First-principles data

Q: What does DFT (PBE) give for CaSrO$_{2}$ (Pnma) (remark: doubtful: it includes the strain energy of another functional's geometry)?
A: The formation energy per atom is -2.7 eV per atom.

Q: What does PET-OMat-S (machine-learned potential) give for Ca2MgZnN2I2 (Cmm2)?
A: The formation energy per atom is -0.8 eV per atom.